DFT results

DFT-LDA run on Li3FeF6 [P-31m], O substituting for F, 16.7% O finished: net spin moment of the cell = 4 μB, largest spin moment on one atom = 3.000 μB
GGA-PBE run on MnGeO3 ilmenite, neutral interstitial hydrogen atom (H(i)), periodic cell with 40 atoms finished: net spin moment of the cell = 0.926 μB, largest spin moment on one atom = 4.798 μB
GGA-PBE run on Mg3Zn5Te8 [Pmm2], neutral Zn vacancy (site 1 of 3), 32-atom cell (remark: doubtful) finished: net spin moment of the cell = 0.431 μB, largest spin moment on one atom = 0.101 μB
rev-vdW-DF2 run on tetragonal BiOI, germanium-on-bismuth substitution (GeBi), on 1 of 8 sublattice sites finished: net spin moment of the cell = 0.999 μB, largest spin moment on one atom = 0.288 μB
DFT-LDA run on ordered MoS1.5Te0.5 [No. 156], antimony-on-tellurium substitution (SbTe), on 1 of 4 sublattice sites (remark: doubtful) finished: net spin moment of the cell = 0.002 μB, largest spin moment on one atom = 0.000 μB
r2SCAN+rVV10 run on Li2CrO4 [No. 63], neutral interstitial lithium (Li(i)), periodic cell with 28 atoms finished: net spin moment of the cell = 1 μB, largest spin moment on one atom = 0.392 μB
HSE run on GaAl2Sb3 [No. 156], neutral antimony vacancy defect (VSb) (next to 3 Al and 1 Ga), periodic cell with 24 atoms (remark: doubtful) finished: net spin moment of the cell = 0.500 μB, largest spin moment on one atom = 0.032 μB
GGA-PBEsol run on HfZrSi2O8 [No. 119], antimony-on-silicon substitution (SbSi) (site 2 of 2), 25% Sb-doped (remark: doubtful) finished: net spin moment of the cell = 0.500 μB, largest spin moment on one atom = 0.119 μB
GGA-PBEsol run on Ni4TiGeO8 [No. 216], nitrogen-on-oxygen substitution (NO) (next to 1 Ge), 3.12% N-doped (remark: not the ground state) finished: net spin moment of the cell = 31 μB, largest spin moment on one atom = 1.511 μB
GGA-PBEsol run on Mg2VBr6 [No. 162], zinc-on-magnesium substitution (Zn(Mg)), on 1 of 6 sublattice sites finished: net spin moment of the cell = 9.001 μB, largest spin moment on one atom = 2.575 μB
r²SCAN run on In2GaAlSb4 [No. 1], neutral aluminum vacancy defect (VAl), periodic cell with 32 atoms (remark: doubtful: the moment doesn't fit the electron count, so bands are partly filled on this k-mesh) finished: net spin moment of the cell = 0.831 μB, largest spin moment on one atom = 0.153 μB
WC run on beta-Si3N4, neutral silicon vacancy defect (VSi), periodic cell with 28 atoms (remark: doubtful: the moment doesn't fit the electron count, so bands are partly filled on this k-mesh) finished: net spin moment of the cell = 3.873 μB, largest spin moment on one atom = 0.800 μB